Simulation summary

Formula & Symmetry & Case & Theory & Remark & ΔE$_f$ [eV] \\
\hline
tetragonal Al$_2$CoTa & P4/mmm & neutral antisite aluminum on the cobalt sublattice (Al$_{\mathrm{Co}}$), 32 atoms per supercell, pure elements as reference & r²SCAN & - & 1.49 \\
monoclinic TaTi$_2$Sc$_3$N$_6$ & C2/m & neutral titanium-site vacancy (V$_{\mathrm{Ti}}$), 36 atoms per supercell, pure elements as reference & HSE06 & doubtful: it includes the strain energy of another functional's geometry & 3.35 \\